monoclinic H2Si2O3 (hydridosilsesquioxane) (space group C2)
functional: r²SCAN+D4
mass per unit volume: 2.07 g/cc
experimental value: H2Si2O3 (R-3): density = 1.88 g/cm³ (293 K)

tetragonal Ba4Nb11O22Rb (space group P4/mmm)
functional: r2SCAN
mass per unit volume: 6.18 g/cc
ΔE vs. competing phases: 43 meV per atom
cohesion energy: 6.53 eV/atom
total density of states (TDOS) at E_F: 0.20 per eV per atom

orthorhombic B4Ti3 (space group Immm)
functional: PBEsol
mass per unit volume: 4.66 g/cc
ΔE vs. competing phases: -3 meV per atom
total density of states (TDOS) at E_F: 0.32 per eV per atom
experimental value: density = 4.558 g/cm³ (X-ray density)

tetragonal O32SiTi15 (space group I-4m2)
functional: r²SCAN+U
mass per unit volume: 3.86 g/cc
ΔE vs. competing phases: 24 meV per atom

Rb2LiSbCl6 (space group Fm-3m)
functional: r²SCAN+rVV10
mass per unit volume: 3.12 g/cc
ΔE vs. competing phases: 17 meV per atom
cohesion energy: 3.18 eV/atom

YAG (yttrium aluminium garnet) (space group Ia-3d)
functional: SCAN
mass per unit volume: 4.58 g/cc
experimental value: density = 4.55 g/cm³ (garnet, specific gravity)

rhombohedral Ag4Nb3O12Ti (space group R3c)
functional: r2SCAN
mass per unit volume: 6.57 g/cc
ΔE vs. competing phases: 59 meV per atom
cohesion energy: 5.50 eV/atom
total density of states (TDOS) at E_F: 0.27 per eV per atom

tetragonal AlNaSe2 (space group I4/mcm)
functional: r2SCAN
mass per unit volume: 3.73 g/cc
cohesion energy: 3.64 eV/atom

rhombohedral CaPb2Sb2 (space group R-3m)
functional: r2SCAN
mass per unit volume: 6.88 g/cc
ΔE vs. competing phases: -51 meV per atom
cohesion energy: 3.07 eV/atom
total density of states (TDOS) at E_F: 0.04 per eV per atom

cubic LiAlO2 (lithium metaaluminate) (space group Fd-3m)
functional: r2SCAN
mass per unit volume: 3.47 g/cc
ΔE vs. competing phases: 8 meV per atom
cohesion energy: 5.67 eV/atom
experimental value: LiAlO2 (phase not stated): density = 2.554 g/cm³

AgNb2Se4 (space group R-3m)
functional: r²SCAN+rVV10
mass per unit volume: 6.92 g/cc
ΔE vs. competing phases: 58 meV per atom
cohesion energy: 4.74 eV/atom
total density of states (TDOS) at E_F: 0.46 per eV per atom

rhombohedral CoTh (space group R-3m)
functional: r²SCAN+rVV10
mass per unit volume: 10.75 g/cc
ΔE vs. competing phases: 164 meV per atom
cohesion energy: 5.67 eV/atom
total density of states (TDOS) at E_F: 0.63 per eV per atom

monoclinic GaHf5La3S10Se3 (space group C2/m)
functional: r2SCAN
mass per unit volume: 5.98 g/cc
ΔE vs. competing phases: 46 meV per atom
cohesion energy: 5.68 eV/atom
total density of states (TDOS) at E_F: 0.29 per eV per atom

orthorhombic Au3Ni2Pb5Y5 (space group Imm2)
functional: r2SCAN
mass per unit volume: 9.78 g/cc
ΔE vs. competing phases: 5 meV per atom
cohesion energy: 4.32 eV/atom
total density of states (TDOS) at E_F: 0.44 per eV per atom

Ac5Si4 (space group P6/mmm)
functional: r2SCAN
mass per unit volume: 7.54 g/cc
ΔE vs. competing phases: 33 meV per atom
cohesion energy: 4.65 eV/atom
total density of states (TDOS) at E_F: 0.74 per eV per atom

monoclinic Mo2O11V2 (space group C2/m)
functional: r²SCAN+rVV10
mass per unit volume: 3.93 g/cc
ΔE vs. competing phases: 32 meV per atom
cohesion energy: 5.80 eV/atom

orthorhombic AuBa3O4 (space group Pmma)
functional: r²SCAN+rVV10
mass per unit volume: 7.39 g/cc
ΔE vs. competing phases: 23 meV per atom
cohesion energy: 5.02 eV/atom

Ni13Pd4PtIn6N4 (space group Pmm2)
functional: r2SCAN
mass per unit volume: 10.08 g/cc
ΔE vs. competing phases: 37 meV per atom
cohesion energy: 4.35 eV/atom
total density of states (TDOS) at E_F: 0.44 per eV per atom

trigonal WSeS (tungsten sulfide selenide) (space group P-3m1)
functional: r²SCAN+rVV10
mass per unit volume: 8.43 g/cc
cohesion energy: 5.48 eV/atom

rhombohedral Cs6Pt5 (space group R-3)
functional: r2SCAN
mass per unit volume: 7.76 g/cc
cohesion energy: 3.11 eV/atom
total density of states (TDOS) at E_F: 0.608 per eV per atom

TiAl (space group R-3m)
functional: r2SCAN
mass per unit volume: 3.86 g/cc
ΔE vs. competing phases: 40 meV per atom
cohesion energy: 4.54 eV/atom
total density of states (TDOS) at E_F: 0.42 per eV per atom
experimental value: TiAl (L1_0, P4/mmm): cohesive energy = 4.51 eV per atom; TiAl (P4/mmm): density = 3.9 g/cm³

Y7Te8I5 (space group P1)
functional: r²SCAN+rVV10
mass per unit volume: 5.07 g/cc
ΔE vs. competing phases: 38 meV per atom
cohesion energy: 4.51 eV/atom

trigonal Bi2CNb2 (space group P-3m1)
functional: r2SCAN
mass per unit volume: 9.63 g/cc
cohesion energy: 5.33 eV/atom
total density of states (TDOS) at E_F: 0.45 per eV per atom

CuV3O8 (space group P-1)
functional: r²SCAN+rVV10
mass per unit volume: 3.93 g/cc
ΔE vs. competing phases: 40 meV per atom
cohesion energy: 5.73 eV/atom

rhombohedral Fe3Zr (space group R-3m)
functional: r2SCAN
mass per unit volume: 7.56 g/cc
ΔE vs. competing phases: 21 meV per atom
cohesion energy: 5.05 eV/atom
total density of states (TDOS) at E_F: 0.40 per eV per atom

hexagonal Eu3F7 (space group P6_3/m)
functional: r2SCAN
mass per unit volume: 5.79 g/cc
ΔE vs. competing phases: 48 meV per atom
cohesion energy: 5.43 eV/atom
total density of states (TDOS) at E_F: 1.48 per eV per atom

triclinic B8Hf3O20Ti (space group P1)
functional: r2SCAN
mass per unit volume: 6.15 g/cc
ΔE vs. competing phases: 24 meV per atom
cohesion energy: 7.03 eV/atom

SrNi2In3 (space group P6/mmm)
functional: r2SCAN
mass per unit volume: 7.38 g/cc
ΔE vs. competing phases: 96 meV per atom
cohesion energy: 3.33 eV/atom
total density of states (TDOS) at E_F: 0.57 per eV per atom

tetragonal Ag9Ru10Sc10SiZr5 (space group I4)
functional: r2SCAN
mass per unit volume: 7.87 g/cc
ΔE vs. competing phases: 86 meV per atom
cohesion energy: 5.12 eV/atom
total density of states (TDOS) at E_F: 0.30 per eV per atom

monoclinic Mo2Te3 (space group C2/m)
functional: r²SCAN+rVV10
mass per unit volume: 7.60 g/cc
ΔE vs. competing phases: 72 meV per atom
cohesion energy: 4.09 eV/atom
total density of states (TDOS) at E_F: 0.38 per eV per atom

tetragonal AuPd2Zr6 (space group I4/mmm)
functional: r2SCAN
mass per unit volume: 8.66 g/cc
ΔE vs. competing phases: 2 meV per atom
cohesion energy: 5.56 eV/atom
total density of states (TDOS) at E_F: 0.56 per eV per atom

hexagonal B36V17Zr (space group P6/mmm)
functional: r2SCAN
mass per unit volume: 5.23 g/cc
ΔE vs. competing phases: 25 meV per atom
cohesion energy: 6.45 eV/atom
total density of states (TDOS) at E_F: 0.40 per eV per atom